Simulation summary

compound	space group	system	method	remark	result
hexagonal BN	-	N vacancy adjacent to a substitutional Al impurity at the B site, +1 charge state, lattice parameters fixed at experimental values	r2SCAN	the vacancy's electrons may be shared out unevenly	Bader charge of N (mean over 2 atoms 3.0 Å from the defect's centre) -2.22 e; Bader charge of B (mean over 2 atoms 3.3 Å from the defect's centre) 2.22 e; Bader charge of B (one atom 3.4 Å from the defect's centre) 2.21 e
wurtzite AlN	P63mc	B on Al's site next to Y on Al's site, charge 0, atom: N with 1 B at 1.47 Å, 2 Al at 1.89 Å and 1 Y at 2.21 Å, 1.5 Å from the defect	r2SCAN	-	Bader charge of N (ground state) -2.27 e; change in the Bader charge of N (from the perfect crystal) 0.13 e
hydroxylated monoclinic ZrO2(-111), with 4.5 bridging OH per nm²	-	N atom (in C9H17N2O3Zr; bonded to 2 C and Zr, and to Zr of the surface; one of 2 alike) of the adsorbed product of the step O-Zr(C5H5)(NMe2)2* + O3 → O-Zr(C5H5)(NMe2)(NMeCH2-OOOH)* (earlier: ZrCp(NMe2)3 binds at O-H and loses NMe2 as HNMe2), coverage 0.75 per nm²	r²SCAN on r²SCAN+rVV10 geometries	the product may have lower forms	Bader charge of N (ground state) -1.33 e; Bader charge of N (with the core hole, counting its charge) -1.23 e; adsorbate's gain of Bader electrons with the core hole (which overstates the charge transfer) 0.23; range of the initial-state N 1s shifts over the like atoms (highest less lowest) 0.08 eV
β-Si3N4(0001) with 6.0 NH2 and 6.0 NH per nm²	-	N atom (in a molecule with no bond to the surface; bonded to 2 C and Ti; accepting an H bond from N; one of 4 alike) of intact adsorbed Ti(NMe2)4, coverage 0.67 per nm²	r²SCAN on r²SCAN+rVV10 geometries	-	Bader charge of N (ground state) -1.26 e; Bader charge of N (with the core hole, counting its charge) -1.19 e; adsorbate's gain of Bader electrons with the core hole (which overstates the charge transfer) 0.06; range of the initial-state N 1s shifts over the like atoms (highest less lowest) 0.44 eV
bare NiAl(110) surface	-	N atom (bonded to 2 H and C, and to Al of the surface) of intact adsorbed EtNH2, adsorption density 1.08 nm⁻²	r²SCAN on r²SCAN+rVV10 geometries	-	Bader charge of N (ground state) -1.35 e; Bader charge of N (with the core hole, counting its charge) -1.37 e; adsorbate's gain of Bader electrons with the core hole (which overstates the charge transfer) 0.36
wurtzite GaN	P6_3mc, #186	Be in an interstitial position adjacent to a substitutional B impurity at the Ga site, charge state +2	r2SCAN	-	Bader charge of N (mean over 2 atoms 1.4 Å from the defect's centre) -1.95 e; Bader charge of N (one atom 2.0 Å from the defect's centre) -1.81 e; Bader charge of N (one atom 2.2 Å from the defect's centre) -1.86 e; Bader charge of N (one atom 2.6 Å from the defect's centre) -1.81 e; Bader charge of Ga (mean over 2 atoms 2.9 Å from the defect's centre) 1.59 e; Bader charge of Ga (mean over 2 atoms 3.1 Å from the defect's centre) 1.61 e
bare TiN(100) surface	-	N atom (in C12H29N3Ta; bonded to 2 C and Ta, and to Ti of the surface) of the adsorbed product of the step Ta(NtBu)(NEt2)3 → Ta(NtBu)(NEt2)2* + NEt2*, adsorption density 0.86 nm⁻²	r²SCAN on r²SCAN+rVV10 geometries	the product may have lower forms; the hole is probably overscreened in this small cell	Bader charge of N (with the core hole, counting its charge) -1.20 e; adsorbate's gain of Bader electrons with the core hole (which overstates the charge transfer) 0.71
Ti5Si3	P6_3/mcm, #193	V_Si–N complex, N at a site neighboring 4 Ti	r2SCAN	-	Bader charge of N -1.74 e; Bader volume of N 14.7 Å³